[rev-vdW-DF2] Sc2Ge2Te5 (space group P-3m1, No. 164), -4.5% strain applied along the [1-100] axis: average volume per atom = 27.9 Å3/atom